Calculated properties

* barium iron lead oxide BaFe2PbO6 (P4/mmm), (001) in-plane biaxial strain of -2.4%: DFT (PBEsol) out-of-plane strain normal to (001) 2.181 %
* SrCaPbTiO6 (I-4), (001) in-plane biaxial strain of -1.5%: DFT (PBEsol) out-of-plane strain normal to (001) 1.060 %
* chromium nitride CrN (I4/mmm), (001) in-plane biaxial strain of -4.5%: DFT (PBEsol) out-of-plane strain normal to (001) 1.773 %
* In2PAs (P-4m2), +3% biaxial strain in the (001) plane: DFT (PBE) out-of-plane strain normal to (001) -3.280 %
* YBiSbO4Br (I4/mmm), (001) in-plane biaxial strain of +0.75%: DFT (PBEsol) out-of-plane strain normal to (001) -0.636 %
* Ni6GeSi (P4/mmm), (001) in-plane biaxial strain of +1%: DFT (PBEsol) out-of-plane strain normal to (001) -1.062 %
* yttrium vanadium arsenide YVAs2 (P4/mmm), (001) in-plane biaxial strain of -1.5%: DFT (PBEsol) out-of-plane strain normal to (001) 0.278 %
* titanium nickel silicide TiNiSi2 (P4/mmm), (001) in-plane biaxial strain of +3%: DFT (PBEsol) out-of-plane strain normal to (001) -2.585 %
* Ti2PdZn (P4/mmm), -1% biaxial strain in the (001) plane: DFT (PBEsol) out-of-plane strain normal to (001) 1.568 %
* copper oxide Cu4O3 (I4_1/amd), (001) in-plane biaxial strain of -4.5%: DFT (PBE) out-of-plane strain normal to (001) 4.708 %
* CrOsO6 (P4/mbm), +0.5% biaxial strain in the (001) plane: DFT (r2SCAN) out-of-plane strain normal to (001) -0.045 %
* strontium lead titanium oxide SrPbTi2O6 (P4/mmm), (001) in-plane biaxial strain of +0.75%: DFT (r2SCAN) out-of-plane strain normal to (001) -0.517 %
* W-Mo-Cu-Al compound WMoCuAl5 (P4/mmm), (001) in-plane biaxial strain of +1.6%: DFT (PBE) (remark: doubtful) out-of-plane strain normal to (001) -0.727 %
* CuAlO2 (I-42d), +0.8% biaxial strain in the (001) plane: DFT (PBEsol) out-of-plane strain normal to (001) -1.037 %
* niobium phosphide NbP (I4_1md), (001) in-plane biaxial strain of -1%: DFT (PBEsol) out-of-plane strain normal to (001) 1.068 %
* P-AuBr, (001) in-plane biaxial strain of +1.2%: PBE+D3(BJ) out-of-plane strain normal to (001) -1.564 %